the reaction CH2NH* → CH2N* + H* on Ru(10-11) | RPBE//rev-vdW-DF2 | activation barrier from the adsorbed reactant 1.17 eV | energy of the transition state relative to the gas-phase reactant -0.29 eV
the reaction SiHF* → SiH* + F* on Si-terminated hexagonal MoSi2(10-11) | RPBE//rev-vdW-DF2 | activation barrier from the adsorbed reactant 0.41 eV
dissociation of adsorbed MoO$_{2}$Cl into adsorbed MoO$_{2}$ and Cl on Mo(321) | r²SCAN+rVV10//rev-vdW-DF2 (remark: the same calculation in rev-vdW-DF2 missed its lab check) | activation barrier from the adsorbed reactant 0.10 eV
dissociation of adsorbed CCHCH$_{2}$CCCH$_{2}$CHC into adsorbed CCHCH$_{2}$CCCHCHC and H on Ir(211) | RPBE//rev-vdW-DF2 | activation barrier from the adsorbed reactant 0.47 eV
CCHCO* → CHC* + CO* on Rh(111) | r²SCAN+rVV10//rev-vdW-DF2 (remark: the same calculation in rev-vdW-DF2 missed its lab check; the slab's lower magnetic state isn't used) | activation barrier from the adsorbed reactant 0.71 eV
scission of surface-bound Ni(CO)$_{4}$ into surface-bound Ni(CO)$_{3}$ and CO on the Al/Ni termination of NiAl(110) | rev-vdW-DF2 (remark: this method missed its lab check) | activation barrier from the adsorbed reactant 0.19 eV | energy of the transition state relative to the gas-phase reactant -0.35 eV
the reaction CH3CH* → CH2CH* + H* on Si-terminated C49-TiSi2(021) (axes a < c < b) | rev-vdW-DF2 (remark: this method missed its lab check) | activation barrier from the adsorbed reactant 0.58 eV
bond-breaking step that turns adsorbed AlH$_{2}$I into adsorbed AlHI plus hydrogen adatom on Al/Rh-terminated RhAl(110) | RPBE//rev-vdW-DF2 (remark: a bond is so stretched that an adsorbate may be little more than its pieces) | activation barrier from the adsorbed reactant 0.02 eV
dissociation of adsorbed CH$_{3}$OH into CH$_{3}$O* and H* on Al-terminated Al$_{3}$Ti(110) | rev-vdW-DF2 (remark: this method missed its lab check) | activation barrier from the adsorbed reactant 0.54 eV | energy of the transition state relative to the gas-phase reactant -0.16 eV